Q: What does r2SCAN+rVV10 give for Ge1 Hg1 Te4 Tl2 (space group I-42m, No. 121)?
A: The ρ is 7.84 g/cm3, the ΔE vs. competing phases is -15 meV atom⁻¹ and the cohesive energy E_c is 2.68 eV atom⁻¹.

Task: estimate the GGA-PBEsol result for H2 Rh1 Sr2 (space group I4/mmm, No. 139).
Answer: ρ 4.68 g/cm3 and DOS at E_F 0.42 per eV per atom

Q: What does r2SCAN+rVV10 give for C1 Na1 O2 Ti2 (space group P-3m1, No. 164)?
A: The ρ is 4.38 g/cm3, the ΔE vs. competing phases is -36 meV atom⁻¹, the cohesive energy E_c is 6.30 eV atom⁻¹ and the DOS at E_F is 0.21 per eV per atom.

Q: What does r2SCAN+rVV10 give for Cl6 Sb1 Tl1 (space group R-3, No. 148)?
A: The ρ is 4.20 g/cm3, the ΔE vs. competing phases is 12 meV atom⁻¹ and the cohesive energy E_c is 2.68 eV atom⁻¹.

Task: estimate the r2SCAN meta-GGA result for F2 Li4 Pd1 (space group I4/mmm, No. 139).
Answer: ρ 3.75 g/cm3, cohesive energy E_c 3.61 eV atom⁻¹ and DOS at E_F 0.156 per eV per atom

Q: What does r2SCAN+D4 give for ordered Ga0.5Al0.5ICl (space group Fmm2, No. 42)?
A: The ρ is 3.34 g/cm3 and the ΔE vs. competing phases is 52 meV atom⁻¹.

Q: What does r2SCAN meta-GGA give for cerium monosilicide (CeSi) (space group Pnma, No. 62)?
A: The ρ is 5.71 g/cm3, the cohesive energy E_c is 5.06 eV atom⁻¹ and the DOS at E_F is 1.021 per eV per atom.
When it is measured, the density is 5.694 g/cm³ (X-ray).

Task: estimate the r2SCAN meta-GGA result for H1 O6 V1 W1 (space group P1, No. 1).
Answer: ρ 5.42 g/cm3, ΔE vs. competing phases 42 meV atom⁻¹ and cohesive energy E_c 5.68 eV atom⁻¹

Q: What does r2SCAN meta-GGA give for Au1 Cd5 Li2 Mg2 (space group R-3m, No. 166)?
A: The ρ is 7.15 g/cm3, the ΔE vs. competing phases is 37 meV atom⁻¹, the cohesive energy E_c is 1.79 eV atom⁻¹ and the DOS at E_F is 0.27 per eV per atom.

Q: What does r2SCAN meta-GGA give for Al4 Au1 Cu1 (space group I41/amd, No. 141)?
A: The ρ is 6.03 g/cm3, the ΔE vs. competing phases is 6 meV atom⁻¹, the cohesive energy E_c is 3.96 eV atom⁻¹ and the DOS at E_F is 0.28 per eV per atom.

Task: estimate the r2SCAN meta-GGA result for Cu1 Ga1 Ti1 (space group P-6m2, No. 187).
Answer: ρ 6.97 g/cm3, ΔE vs. competing phases 8 meV atom⁻¹, cohesive energy E_c 4.18 eV atom⁻¹ and DOS at E_F 0.62 per eV per atom

Task: estimate the r2SCAN meta-GGA result for Al4 C4 Ti1 (space group R-3m, No. 166).
Answer: ρ 3.61 g/cm3, ΔE vs. competing phases 235 meV atom⁻¹, cohesive energy E_c 5.66 eV atom⁻¹ and DOS at E_F 0.10 per eV per atom

Q: What does r2SCAN meta-GGA give for KPd2Si2 (space group I4/mmm)?
A: The ρ is 5.45 g/cm3, the cohesive energy E_c is 4.05 eV atom⁻¹ and the DOS at E_F is 0.412 per eV per atom.

Task: estimate the r2SCAN meta-GGA result for Ag1 Bi2 K1 S4 (space group Cmc21, No. 36).
Answer: ρ 5.38 g/cm3, ΔE vs. competing phases 17 meV atom⁻¹ and cohesive energy E_c 3.11 eV atom⁻¹

Q: What does r2SCAN+rVV10 give for irarsite (IrAsS) (space group P213, No. 198)?
A: The ρ is 10.22 g/cm3, the ΔE vs. competing phases is 6 meV atom⁻¹ and the cohesive energy E_c is 5.29 eV atom⁻¹.
Experiment gives IrAsS (pyrite-type derivative) a density of 10.23 g/cm³ (298 K, X-ray density).

Task: estimate the r2SCAN meta-GGA result for B2 Fr1 O6 Ta1 (space group Pmn21, No. 31).
Answer: ρ 5.86 g/cm3 and ΔE vs. competing phases -15 meV atom⁻¹